Formula & Space group & System & Functional & Remark & Result \\
\hline
orthorhombic BaPbTi$_2$O$_6$ & Pmm2 & (100) biaxial strain, ε = -3% & AM05 & doubtful: it relaxed to a cell whose proportions differ from the given one's by over 8% & effective mass of electrons 0.67 m0 \\
Sn2GeSe6 & - & sheet, +1.5% biaxial strain in its plane & PBEsol & - & CBM depth below vacuum 5.5 eV \\
Si3Ge7C2 & Cm & - & PET-OMAD-S (machine-learned potential) & - & average volume per atom 18 Å^3/atom \\
orthorhombic Li$_2$Bi$_2$SO$_3$ & Imm2 & - & r2SCAN+D3(BJ) & - & E$_f$ -1.3 eV per atom \\
rhombohedral In$_2$GaAlSb$_4$ & R3m & - & SCAN & doubtful: it includes the strain energy of another functional's geometry & E$_f$ -0.2 eV per atom \\
trigonal ScB$_2$N$_3$ & P-3m1 & using the AlB$_2$N$_3$ cell parameters & rev-vdW-DF2 & - & mean distance to the closest neighbouring atom 1.678 angstrom; Sc-site bond length averaged over the 3 nearest neighbours 1.904 angstrom \\
orthorhombic ordered Ge$_{0.5}$Si$_{0.5}$O$_2$ & Cmmm & -1% uniaxial deformation along [100] & PBEsol & - & average volume per atom 9 Å^3/atom \\
monoclinic TaSi$_2$C$_3$ & Cm & - & rSCAN & - & near-Fermi-level density of states (DOS, window half-width ≈ 0.4 eV) 0.240 states/eV per atom \\